We ran r²SCAN+rVV10 on a Ti atom (in C3H8O2Ti; bonded to 2 O, and to 2 O of the surface) of the adsorbed product of the step (O)2Ti(OiPr)2* + H2O → (O)2Ti(OH)(OiPr)* + iPrOH (earlier: Ti(OiPr)4 binds at O-H and loses OiPr as iPrOH, then the grafted group loses OiPr as iPrOH to another O-H) on hydroxylated anatase TiO2(001), with 4.7 terminal OH per nm² (coverage 0.78 per nm²) (remark: the real surface's full reconstruction is left out; the product may have lower forms) and found that its shortest Ti-O bond distance is 1.77 Å, its longest Ti-O bond distance is 1.83 Å, its minimum adsorbate–substrate bond length d(Ti–O) is 1.80 Å, its d_max(Ti–O_surf) is 1.81 Å and its z − z(top heavy atom of the adsorbate-free surface) is 1.1 Å.